Calculated properties

Formula  Space group  Case  Functional  Remark  Result
MoCo2Ni  I-4m2  (100) surface, 3.5 Å film  DFT-PBEsol  -  density of states within about 0.2 eV of the Fermi level 1.373 states/eV per atom; spin polarisation near the Fermi level -15.85 %; largest spin moment on one atom 1.327 μB
ZnRh2Y2(010) slab  #71  5.8 Å film  HSE03  doubtful  density of states within about 0.2 eV of the Fermi level 0.395 states/eV per atom
AgPt  #164  -  DFT (LDA)  -  density of states within about 0.2 eV of the Fermi level 0.717 states/eV per atom; mean Fermi velocity 5.078 10⁵ m/s
GaRh2CaSi(100) slab  #107  8.2 Å film  r2SCAN+D3(BJ)  -  density of states within about 0.2 eV of the Fermi level 0.531 states/eV per atom
Zr3CAs  #63  -  HISS  -  density of states within about 0.2 eV of the Fermi level 0.327 states/eV per atom
IrMn5(10-10) slab  #189  11.3 Å film  hybrid DFT (HSE06)  -  density of states within about 0.2 eV of the Fermi level 0.650 states/eV per atom
ScRhAs  Pnma  (001) surface, 15.0 Å film  SG4  -  density of states within about 0.2 eV of the Fermi level 0.776 states/eV per atom
Ga2Mg2Ca2Sr(11-20) slab  #166  4.8 Å film  DFT-PBEsol  -  density of states within about 0.2 eV of the Fermi level 0.890 states/eV per atom